crystal	space group	case	functional	remark	result
trigonal GaAlNP	P3m1	+0.8% biaxial strain in the (0001) plane	PBE+D3(BJ)	-	total energy per atom referenced to zero strain 1.355 meV/atom; average in-plane stress (σxx + σyy)/2 (tensile > 0) 1.832 GPa
orthorhombic IrRu₂NiAl₄	Pmm2	-	r²SCAN	doubtful: it includes the strain energy of another functional's geometry	ΔHf -0.86 eV atom⁻¹